monoclinic HfO<sub>2</sub> (P2<sub>1</sub>/c), point defect As<sub>Hf</sub>, net spin moment: 0 μB for charge +1, 1 μB for charge 0
functional: DD-r²SCAN
remark: one charge is never the lowest (negative U)
charge-state transition level (1+/0) referenced to the VBM: 3.21 eV
charge-state transition level (1+/0) under the CBM: 3.37 eV

2H-AlN, point defect N<sub>Al</sub>, net spin moment: 1 μB for charge -1, 2 μB for charge -2
functional: HSE06
charge-state transition level (1−/2−) referenced to the VBM: 3.40 eV
charge-state transition level (1−/2−) under the CBM: 2.20 eV

monoclinic ZrO<sub>2</sub>, point defect H<sub>i</sub>
functional: HSE06
remark: a lower state may be missing; the host's gap may be too narrow
charge-state transition level (1+/1−) referenced to the VBM: 4.05 eV
charge-state transition level (1+/1−) under the CBM: 1.22 eV

zinc-blende AlAs (F-43m), interstitial Li
functional: HSE06 + a hydrogenic model with r²SCAN's band mass
remark: a lower state may be missing; this method missed its lab check
charge-state transition level (1+/0) referenced to the VBM: 2.05 eV
charge-state transition level (1+/0) under the CBM: 0.04 eV

ferroelectric LiNbO3 (R3c), interstitial Cl
functional: DD-RSH-CAM
remark: a lower state may be missing; the guest may have taken a host atom's site; this method missed its lab check
charge-state transition level (3+/1+) referenced to the VBM: 2.72 eV
charge-state transition level (3+/1+) under the CBM: 3.57 eV
charge-state transition level (1+/1−) referenced to the VBM: 3.63 eV
charge-state transition level (1+/1−) under the CBM: 2.66 eV

amorphous Y<sub>2</sub>Si<sub>2</sub>O<sub>7</sub> with one added Al atom, ground-state site in each structural model, averaged over models
functional: DD-PBE0 on r²SCAN geometries
remark: not checked against measurements; a learned potential made the glass; a charge between them is left out, as it didn't stay on the guest
charge-state transition level (3+/1+) referenced to the VBM: 5.15 eV

F-for-S substitution in a freestanding 1T-phase HfS<sub>2</sub> monolayer
functional: r²SCAN+rVV10 + SOC
remark: a shallow level, mostly set by the cell's size; depends on the cell's size; such values missed their lab check
charge-state transition level (1+/0) referenced to the VBM: 1.36 eV
charge-state transition level (1+/0) under the CBM: 0.20 eV
position of the +1/0 defect transition level relative to E<sub>vac</sub>: -5.28 eV

diamond cubic Si (Fd-3m), B on Si's site next to interstitial Ni, net spin 1 μB at charge 0 and 0 μB at charge -1
functional: r2SCAN
remark: this method missed its lab check
charge-state transition level (0/1−) referenced to the VBM: 0.18 eV
charge-state transition level (0/1−) under the CBM: 0.59 eV

InGaZnO4 (P2/m), Re on Ga's site, with its cations ordered, net spin 2 μB at charge +2 and 3 μB at charge +1
functional: HISS
remark: this method missed its lab check
charge-state transition level (2+/1+) referenced to the VBM: 3.22 eV
charge-state transition level (2+/1+) under the CBM: 0.83 eV

one N atom replacing one O atom in amorphous Ga-Zn oxide (Ga:Zn atomic ratio 1:1), O site with Ga–O = 1.91 Å and Zn–O = 1.98, 2.00, 2.02 Å before defect formation
functional: HSE06
remark: a learned potential made the glass; not checked against measurements, and a related check on crystals missed; one site in one model
charge-state transition level (1+/1−) referenced to the VBM: 1.67 eV

wurtzite GaN (P63mc), Mn on Ga's site
functional: HSE06
remark: less sure for a partly filled d or f shell; the host's gap may be too narrow; this method missed its lab check
charge-state transition level (2+/1+) referenced to the VBM: 0.46 eV
charge-state transition level (2+/1+) under the CBM: 2.75 eV
charge-state transition level (1+/0) referenced to the VBM: 0.88 eV
charge-state transition level (1+/0) under the CBM: 2.33 eV
charge-state transition level (0/1−) referenced to the VBM: 1.59 eV
charge-state transition level (0/1−) under the CBM: 1.62 eV
expt.: GaN (P63mc): defect level above the valence band 1.8 eV (for Mn, acceptor ionization energy), defect level below the conduction band 1.9 eV (film, for Mn, acceptor, optical absorption threshold)

β-Si<sub>3</sub>N<sub>4</sub>, point defect Bi<sub>Si</sub>
functional: r²SCAN with HSE06 band edges
remark: spin-orbit coupling matters here, and is left out; an unsure finite-size correction; the host's gap may be too narrow; this method missed its lab check
charge-state transition level (2−/3−) referenced to the VBM: 5.25 eV
charge-state transition level (2−/3−) under the CBM: 0.52 eV

missing W atom in an unsupported single layer of 2H-WSe<sub>2</sub> under an in-plane biaxial tensile strain of 4%
functional: HSE06
remark: such values missed their lab check
charge-state transition level (1+/0) referenced to the VBM: 0.00 eV
charge-state transition level (1+/0) under the CBM: 1.49 eV
position of the +1/0 defect transition level relative to E<sub>vac</sub>: -5.60 eV
charge-state transition level (0/1−) referenced to the VBM: 0.98 eV
charge-state transition level (0/1−) under the CBM: 0.50 eV
position of the 0/-1 defect transition level relative to E<sub>vac</sub>: -4.61 eV

an adatom of Y on free-standing monolayer h-BN
functional: r²SCAN+rVV10 + SOC
remark: such values missed their lab check
charge-state transition level (2+/1+) referenced to the VBM: -1.11 eV
position of the +2/+1 defect transition level relative to E<sub>vac</sub>: -7.15 eV
charge-state transition level (1+/0) referenced to the VBM: 2.11 eV
position of the +1/0 defect transition level relative to E<sub>vac</sub>: -3.93 eV

YAG (Y<sub>3</sub>Al<sub>5</sub>O<sub>12</sub>), point defect Si<sub>Al</sub>, Wyckoff position 24d, coordinated by 4 O at an average distance of 1.77 Å
functional: DD-RSH-CAM
remark: the host's gap may be too wide; this method missed its lab check
charge-state transition level (1+/0) referenced to the VBM: 7.27 eV
charge-state transition level (1+/0) under the CBM: 0.81 eV

substitutional Ga on the W site in freestanding 2H-WS<sub>2</sub> monolayer
functional: HSE06
remark: a charge is only barely stable; such values missed their lab check
charge-state transition level (1+/0) referenced to the VBM: 0.09 eV
charge-state transition level (1+/0) under the CBM: 2.27 eV
position of the +1/0 defect transition level relative to E<sub>vac</sub>: -6.02 eV
charge-state transition level (1−/2−) referenced to the VBM: 2.28 eV
charge-state transition level (1−/2−) under the CBM: 0.08 eV
position of the -1/-2 defect transition level relative to E<sub>vac</sub>: -3.83 eV

α-quartz SiO<sub>2</sub>, F<sub>i</sub>–N<sub>O</sub>, most favourable atomic arrangement for each defect charge
functional: DD-r²SCAN
remark: not checked against measurements
charge-state transition level (1+/0) referenced to the VBM: 3.41 eV
rate of change with pressure of E<sub>T</sub> − E<sub>V</sub> for the (+1/0) level: 23 meV/GPa
pressure coefficient of E<sub>C</sub> − ε(+1/0): 106 meV/GPa

cubic BAs, point defect Si<sub>As</sub>
functional: r²SCAN with HSE06 band edges + a hydrogenic model with r²SCAN's band mass
remark: this method missed its lab check
charge-state transition level (0/1−) referenced to the VBM: 0.07 eV
charge-state transition level (0/1−) under the CBM: 1.76 eV

Si2CN4 (Aea2), H on N's site, on the 8b site with 1 C neighbours at a mean 1.21 Å
functional: HSE06
remark: the carriers may be the host's own; a charge may not be stable; the host's gap may be too narrow
charge-state transition level (0/2−) referenced to the VBM: 4.64 eV
charge-state transition level (0/2−) under the CBM: 1.17 eV

substitutional In on the Mo site in freestanding 2H-MoS<sub>2</sub> monolayer
functional: r²SCAN+rVV10
remark: such values missed their lab check
charge-state transition level (1−/2−) referenced to the VBM: 2.03 eV
charge-state transition level (1−/2−) under the CBM: -0.27 eV
position of the -1/-2 defect transition level relative to E<sub>vac</sub>: -4.13 eV

β-MoSi2 (P6222), interstitial Na
functional: DD-RSH-CAM
remark: an unsure finite-size correction; the carriers may be the host's own; a lower state may be missing; this method missed its lab check
charge-state transition level (1+/0) referenced to the VBM: 0.13 eV
charge-state transition level (1+/0) under the CBM: 0.23 eV

α-GeSe (Pnma), point defect Ga<sub>Ge</sub>
functional: DD-RSH-CAM
remark: a charge may not be stable; this method missed its lab check
charge-state transition level (1+/0) referenced to the VBM: 0.38 eV
charge-state transition level (1+/0) under the CBM: 0.91 eV
charge-state transition level (0/1−) referenced to the VBM: 0.44 eV
charge-state transition level (0/1−) under the CBM: 0.84 eV

OH_Te defect in free-standing single-layer 2H-MoTe<sub>2</sub>
functional: rev-vdW-DF2
remark: the same atoms are lower as another defect; such values missed their lab check
charge-state transition level (1+/0) referenced to the VBM: 0.70 eV
charge-state transition level (1+/0) under the CBM: 0.41 eV
position of the +1/0 defect transition level relative to E<sub>vac</sub>: -4.38 eV
charge-state transition level (0/1−) referenced to the VBM: 1.22 eV
charge-state transition level (0/1−) under the CBM: -0.11 eV
position of the 0/-1 defect transition level relative to E<sub>vac</sub>: -3.86 eV

4H-SiC, point defect Ta<sub>i</sub>
functional: r²SCAN with HSE06 band edges
remark: a lower state may be missing; spin-orbit coupling matters here, and is left out; less sure for a partly filled d or f shell; an unsure finite-size correction; the host's gap may be too narrow
charge-state transition level (4+/3+) referenced to the VBM: 0.36 eV
charge-state transition level (4+/3+) under the CBM: 2.77 eV
charge-state transition level (3+/2+) referenced to the VBM: 1.14 eV
charge-state transition level (3+/2+) under the CBM: 1.99 eV

substitutional N at the O site in a-InGaZnO with In:Ga:Zn = 2:1:1, averaged over sites
functional: r2SCAN
remark: a learned potential made the glass; not checked against measurements, and a related check on crystals missed
charge-state transition level (1+/1−) referenced to the VBM: 0.66 eV

C (Fd-3m), v<sub>C</sub>–Ge<sub>C</sub>, net spin moment: 2 μB for charge 0, 1 μB for charge -1
functional: DD-r²SCAN
charge-state transition level (0/1−) referenced to the VBM: 2.05 eV
charge-state transition level (0/1−) under the CBM: 3.54 eV

HfZrO4 (Pc), vacancy of Zr next to interstitial H, an ordered alloy, in its lowest form at each charge
functional: HSE06
remark: not checked against measurements
charge-state transition level (1−/3−) referenced to the VBM: 1.71 eV
rate of change with pressure of E<sub>T</sub> − E<sub>V</sub> for the (-1/-3) level: 7 meV/GPa
pressure coefficient of E<sub>C</sub> − ε(-1/-3): 4 meV/GPa

C adatom on free-standing phosphorene
functional: HSE06
remark: the same atoms are lower as another defect; such values missed their lab check
charge-state transition level (1+/0) referenced to the VBM: -0.16 eV
charge-state transition level (1+/0) under the CBM: 1.75 eV
position of the +1/0 defect transition level relative to E<sub>vac</sub>: -5.61 eV
charge-state transition level (0/1−) referenced to the VBM: 1.09 eV
charge-state transition level (0/1−) under the CBM: 0.50 eV
position of the 0/-1 defect transition level relative to E<sub>vac</sub>: -4.36 eV

c-BP, point defect Na<sub>i</sub>
functional: HSE06 + a hydrogenic model with r²SCAN's band mass
remark: a lower state may be missing; this method missed its lab check
charge-state transition level (1+/0) referenced to the VBM: 1.91 eV
charge-state transition level (1+/0) under the CBM: 0.06 eV

O interstitial in an amorphous In-Ga mixed oxide (In:Ga = 2:1 by moles of metal), peroxide configuration when the defect charge is 0, one O coordinated to In at 2.12 and 2.19 Å, the other to In at 2.22, 2.25 and 2.35 Å
functional: r2SCAN
remark: a learned potential made the glass; not checked against measurements, and a related check on crystals missed; one site in one model
charge-state transition level (0/2−) referenced to the VBM: 0.90 eV

O interstitial in an amorphous In-Ga mixed oxide (In:Ga = 3:1 by moles of metal), averaged over sites
functional: r2SCAN
remark: a learned potential made the glass; not checked against measurements, and a related check on crystals missed
charge-state transition level (0/2−) referenced to the VBM: 0.80 eV

B-Ta<sub>2</sub>O<sub>5</sub> (C2/c), point defect Sr<sub>Ta</sub>
functional: DD-RSH-CAM
charge-state transition level (3+/1+) referenced to the VBM: 1.43 eV
charge-state transition level (3+/1+) under the CBM: 4.23 eV
charge-state transition level (1+/1−) referenced to the VBM: 2.11 eV
charge-state transition level (1+/1−) under the CBM: 3.54 eV
charge-state transition level (1−/3−) referenced to the VBM: 2.56 eV
charge-state transition level (1−/3−) under the CBM: 3.10 eV